Calculated properties

| formula | case | method | remark | result |
|---|---|---|---|---|
| amorphous In-Ga-Zn oxide (In:Ga:Zn = 1:1:2) | Zn atom (bonded to 4 O; 3.16 Å from the defect) at an O vacancy (charge +2; the missing O was bonded to 2 In and 2 Zn; nearest metals Zn at 1.7 Å, In at 2.6 Å, Ga at 3.0 Å, Zn at 3.1 Å and Zn at 3.2 Å) | LAK on r2SCAN geometries | such values missed their lab check; a learned potential made the glass; includes a lasting rearrangement of the glass | quadrupole coupling C_Q of ⁶⁷Zn -15.3 MHz |
| amorphous InGaZnO_x (In/Ga/Zn molar ratio 3/1/2) | Zn atom (bonded to 4 O at 1.91 to 1.99 Å), defect-free, quenched sample 2 | DFT-r2SCAN | such values missed their lab check; a learned potential made the glass | quadrupole coupling C_Q of ⁶⁷Zn -19.3 MHz; field-gradient asymmetry η 0.59 |